Simulation summary

compound & system & theory & remark & result \\
\hline
amorphous 2:3:1 indium-gallium-zinc oxide & 36 Ga atoms, no defects, quench #3 & LAK on r2SCAN geometries & such values missed their lab check; a learned potential made the glass & mean size of the quadrupole coupling C_Q of ⁷¹Ga (over all) 15.0 MHz; mean size of the quadrupole coupling C_Q of ⁷¹Ga (over the 22 bonded to 4 O) 16.1 MHz; mean size of the quadrupole coupling C_Q of ⁷¹Ga (over the 14 bonded to 5 O) 13.3 MHz \\
amorphous 4:1:1 indium-gallium-zinc oxide & 12 Ga atoms, no defects, quench #7 & r2SCAN with semicore states & such values missed their lab check; a learned potential made the glass & mean size of the quadrupole coupling C_Q of ⁷¹Ga (over all) 17.2 MHz; mean size of the quadrupole coupling C_Q of ⁷¹Ga (over the 9 bonded to 4 O) 16.8 MHz; mean size of the quadrupole coupling C_Q of ⁷¹Ga (over the 3 bonded to 5 O) 18.7 MHz \\
amorphous In-Ga-Zn oxide (In:Ga:Zn = 1:4:1) & 48 Ga atoms, defect-free, quenched sample 8 & LAK on r2SCAN geometries & such values missed their lab check; a learned potential made the glass & mean size of the quadrupole coupling C_Q of ⁷¹Ga (over all) 16.5 MHz; mean size of the quadrupole coupling C_Q of ⁷¹Ga (over the 30 bonded to 4 O) 15.8 MHz; mean size of the quadrupole coupling C_Q of ⁷¹Ga (over the 14 bonded to 5 O) 16.1 MHz; mean size of the quadrupole coupling C_Q of ⁷¹Ga (over the 4 bonded to 6 O) 23.5 MHz \\
a-InGaO (In:Ga = 1:5) & 60 Ga atoms, no defects, quench #6 & LAK on r2SCAN geometries & such values missed their lab check; a learned potential made the glass & mean size of the quadrupole coupling C_Q of ⁷¹Ga (over all) 15.8 MHz; mean size of the quadrupole coupling C_Q of ⁷¹Ga (over the 41 bonded to 4 O) 16.2 MHz; mean size of the quadrupole coupling C_Q of ⁷¹Ga (over the 19 bonded to 5 O) 15.0 MHz \\
a-InGaO (In:Ga = 3:1) & 18 Ga atoms, no defects, quench #7 & r2SCAN with semicore states & such values missed their lab check; a learned potential made the glass & mean size of the quadrupole coupling C_Q of ⁷¹Ga (over all) 17.6 MHz; mean size of the quadrupole coupling C_Q of ⁷¹Ga (over the 10 bonded to 4 O) 15.7 MHz; mean size of the quadrupole coupling C_Q of ⁷¹Ga (over the 6 bonded to 5 O) 21.9 MHz \\